Calculated properties

crystal  system  theory  remark  AIM charge of the reacting H atom in the transition structure [e]  AIM charge of the reacting Ti atom in the transition structure [e]
α-cristobalite SiO2(101) with a single-silanol density of 4.9 nm⁻²  reaction Sn-O-H* + Ti(OMe)4 → Sn-O-Ti(OMe)3* + MeOH (next cycle's ligand exchange; following O-H* + SnCl4 → O-SnCl3* + HCl and then O-SnCl3* + H2O → O-SnCl2(OH)* + HCl and then O-SnCl2(OH)* + H2O → O-SnCl(OH)2* + HCl and then O-SnCl(OH)2* + H2O → O-Sn(OH)3* + HCl; the grafted Sn is bonded to one O and one OH of the surface), 1.63 nm² surface cell  r2SCAN+rVV10  other bonds change too; the starting surface has a lower form; charges from the smooth valence density  0.64  2.27